Simulation summary

With RPBE//rev-vdW-DF2, we obtain for the reaction Ru(C2H5)Cp(CO)2(g) → Ru(s) + 3/2 C2H4(g) + 2 C2H2(g) + 2 CO(g) (remark: this method missed its lab check, putting depositions too far uphill) a reaction energy without zero-point or thermal corrections of 6.04 eV, a reaction free energy at 200 °C with each gas at 1 bar of 2.27 eV, a reaction free energy at 300 °C with each gas at 1 bar of 1.57 eV and a reaction free energy at 400 °C with each gas at 1 bar of 0.87 eV.
With r²SCAN+rVV10//rev-vdW-DF2, we obtain for the reaction Mo((CH3)3CN)2(N(CH3)2)2(g) + Zn(C2H5)2(g) → Mo(s) + Zn(g) + 2 CH3C(CH2)CH3(g) + 2 C2H4(g) + 4 HCN(g) + 6 H2(g) (remark: this method missed its lab check, putting depositions too far uphill) a reaction energy without zero-point or thermal corrections of 12.43 eV, a reaction free energy at 200 °C with each gas at 1 bar of 2.05 eV, a reaction free energy at 300 °C with each gas at 1 bar of 0.24 eV and a reaction free energy at 400 °C with each gas at 1 bar of -1.56 eV.
With rev-vdW-DF2, we obtain for TiSi2(s) formation via TiBr4(g) + 4 SiH4(g) → TiSi2(s) + 2 SiBr2(g) + 8 H2(g) (remark: this method missed its lab check, putting depositions too far uphill) a reaction energy without zero-point or thermal corrections of 2.36 eV, a reaction free energy at 200 °C with each gas at 1 bar of -0.72 eV, a reaction free energy at 300 °C with each gas at 1 bar of -1.29 eV and a reaction free energy at 400 °C with each gas at 1 bar of -1.88 eV.
With optB88-vdW//rev-vdW-DF2, we obtain for the reaction Rh(C2H4)2Cp(g) + 18 H2O(g) → Rh(s) + 9 CO2(g) + 49/2 H2(g) (remark: this method missed its lab check, putting depositions too far uphill) a reaction energy without zero-point or thermal corrections of 6.49 eV, a reaction free energy at 200 °C with each gas at 1 bar of -5.03 eV, a reaction free energy at 300 °C with each gas at 1 bar of -6.54 eV and a reaction free energy at 400 °C with each gas at 1 bar of -8.12 eV.
Calculations on the reaction RhF6(g) + 4 [Al(CH3)2Cl]2(g) + 9/2 H2(g) → RhAl(s) + 4 Al(CH3)Cl2(g) + 3 Al(CH3)F2(g) + 9 CH4(g) with RPBE//rev-vdW-DF2 (remark: this method missed its lab check, putting depositions too far uphill) yield a reaction energy without zero-point or thermal corrections of -19.07 eV, a reaction free energy at 200 °C with each gas at 1 bar of -23.11 eV, a reaction free energy at 300 °C with each gas at 1 bar of -24.03 eV and a reaction free energy at 400 °C with each gas at 1 bar of -24.92 eV.
With optB88-vdW//rev-vdW-DF2, we obtain for the reaction Ta(N(CH3)2)5(g) + 2 SiH4(g) → TaSi2(s) + 5 HCN(g) + 9 H2(g) + 5 CH3(g) (remark: this method missed its lab check, putting depositions too far uphill) a reaction energy without zero-point or thermal corrections of 18.13 eV, a reaction free energy at 200 °C with each gas at 1 bar of 4.85 eV, a reaction free energy at 300 °C with each gas at 1 bar of 2.56 eV and a reaction free energy at 400 °C with each gas at 1 bar of 0.24 eV.
Calculations on the reaction 8 Al(CH3CH(CH2)CH3)3(g) + TaI5(g) → Al3Ta(s) + 5 Al(CH3CH(CH2)CH3)2I(g) + 14 CH3C(CH2)CH3(g) + 7 H2(g) with optB88-vdW//rev-vdW-DF2 (remark: this method missed its lab check, putting depositions too far uphill) yield a reaction energy without zero-point or thermal corrections of 6.98 eV, a reaction free energy at 200 °C with each gas at 1 bar of -7.19 eV, a reaction free energy at 300 °C with each gas at 1 bar of -9.72 eV and a reaction free energy at 400 °C with each gas at 1 bar of -12.27 eV.
With rev-vdW-DF2, we obtain for the reaction 3 Ni(CH2CHCH2)2(g) + H2(g) + SiH4(g) → Ni3Si(s) + 6 CH3CHCH2(g) (remark: this method missed its lab check, putting depositions too far uphill) a reaction energy without zero-point or thermal corrections of -6.96 eV, a reaction free energy at 200 °C with each gas at 1 bar of -7.70 eV, a reaction free energy at 300 °C with each gas at 1 bar of -7.96 eV and a reaction free energy at 400 °C with each gas at 1 bar of -8.21 eV.
With optB88-vdW//rev-vdW-DF2, we obtain for the reaction 2 [Al(N(CH3)2)3]2(g) + TiI4(g) → TiAl2(s) + 2 Al(N(CH3)2)I2(g) + 10 CH3NCH2(g) + 5 H2(g) (remark: this method missed its lab check, putting depositions too far uphill) a reaction energy without zero-point or thermal corrections of 18.27 eV, a reaction free energy at 200 °C with each gas at 1 bar of 5.75 eV, a reaction free energy at 300 °C with each gas at 1 bar of 3.54 eV and a reaction free energy at 400 °C with each gas at 1 bar of 1.32 eV.
Calculations on the reaction Sc(acac)3(g) + 3 [Al(CH3)2Cl]2(g) → Al3Sc(s) + 3 Al(acac)Cl2(g) + 4 CH3CCH(g) + 10 H2(g) (acac: acetylacetonate) with r²SCAN+rVV10//rev-vdW-DF2 (remark: this method missed its lab check, putting depositions too far uphill) yield a reaction energy without zero-point or thermal corrections of 15.06 eV, a reaction free energy at 200 °C with each gas at 1 bar of 5.85 eV, a reaction free energy at 300 °C with each gas at 1 bar of 4.32 eV and a reaction free energy at 400 °C with each gas at 1 bar of 2.79 eV.
With optB88-vdW//rev-vdW-DF2, we obtain for the reaction 5 RhF6(g) + 13 SiH3CH3(g) → Rh5Si3(s) + 10 SiF3CH3(g) + 39/2 H2(g) + 3 CH3(g) (remark: this method missed its lab check, putting depositions too far uphill) a reaction energy without zero-point or thermal corrections of -76.69 eV, a reaction free energy at 200 °C with each gas at 1 bar of -85.23 eV, a reaction free energy at 300 °C with each gas at 1 bar of -86.84 eV and a reaction free energy at 400 °C with each gas at 1 bar of -88.47 eV.
Calculations on the reaction Co(iPr-amd)2(g) → Co(s) + HiPr-amd(g) + CH3CCH(g) + 2 CH3CN(g) + 1/2 C2H4(g) + 2 H2(g) (HiPr-amd: N,N'-diisopropylacetamidine, iPr-amd: N,N'-diisopropylacetamidinate) with r²SCAN+rVV10//rev-vdW-DF2 (remark: this method missed its lab check, putting depositions too far uphill) yield a reaction energy without zero-point or thermal corrections of 5.31 eV, a reaction free energy at 200 °C with each gas at 1 bar of 0.36 eV, a reaction free energy at 300 °C with each gas at 1 bar of -0.52 eV and a reaction free energy at 400 °C with each gas at 1 bar of -1.39 eV.
Calculations on the reaction Al(CH3)3(g) + 1/3 [CuI]3(g) → Cu(s) + Al(CH3)2I(g) + CH3(g) with rev-vdW-DF2 (remark: this method missed its lab check, putting depositions too far uphill) yield a reaction energy without zero-point or thermal corrections of 0.82 eV, a reaction free energy at 200 °C with each gas at 1 bar of 0.35 eV, a reaction free energy at 300 °C with each gas at 1 bar of 0.26 eV and a reaction free energy at 400 °C with each gas at 1 bar of 0.18 eV.
Calculations on the reaction Ir(CH2CHCH2)3(g) + 3/2 H2(g) → Ir(s) + 3 CH3CHCH2(g) with r²SCAN+rVV10//rev-vdW-DF2 (remark: this method missed its lab check, putting depositions too far uphill) yield a reaction energy without zero-point or thermal corrections of -2.32 eV, a reaction free energy at 200 °C with each gas at 1 bar of -3.01 eV, a reaction free energy at 300 °C with each gas at 1 bar of -3.20 eV and a reaction free energy at 400 °C with each gas at 1 bar of -3.37 eV.
Calculations on the reaction NiCp(NO)(g) + 2 SiH4(g) → NiSi2(s) + CpH(g) + H2(g) + NH3(g) + H2O(g) with r²SCAN+rVV10//rev-vdW-DF2 (remark: this method missed its lab check, putting depositions too far uphill) yield a reaction energy without zero-point or thermal corrections of -5.06 eV, a reaction free energy at 200 °C with each gas at 1 bar of -5.22 eV, a reaction free energy at 300 °C with each gas at 1 bar of -5.33 eV and a reaction free energy at 400 °C with each gas at 1 bar of -5.45 eV.
With rev-vdW-DF2, we obtain for the reaction Ir(acac)3(g) + Al(CH3CH(CH2)CH3)3(g) → IrAl(s) + 9/2 CH2CCHCCH(g) + 3/2 CO2(g) + 3 CO(g) + 15 H2(g) (acac: acetylacetonate) (remark: this method missed its lab check, putting depositions too far uphill) a reaction energy without zero-point or thermal corrections of 26.43 eV, a reaction free energy at 200 °C with each gas at 1 bar of 7.28 eV, a reaction free energy at 300 °C with each gas at 1 bar of 4.08 eV and a reaction free energy at 400 °C with each gas at 1 bar of 0.87 eV.